The point defect Gd_Al in Al2SbAs [#115] (an ordered alloy) was studied in DFT-HSE06, where its nearest-neighbour distance d_NN of Gd (neighbour: As), charge 0 equals 2.78 angstrom and its Gd off-site displacement, q = 0 equals 0.28 angstrom.